Calculated properties

With r²SCAN, we obtain for a tellurium substitutional on copper in 3R β-CuCNS (R3m, #160) (1/8 substitution) an average distance from the dopant atom to the nearest neighboring atom of 2.090 angstrom and a change in cell volume per atom of 3.704 %.
With r²SCAN, we obtain for a selenium substitutional on oxygen in O6 Os1 Ra2 Y1 (Fm-3m, #225) (1/18 substitution) (remark: not the ground state) an average distance from the dopant atom to the nearest neighboring atom of 2.387 angstrom and a change in cell volume per atom of 5.411 %.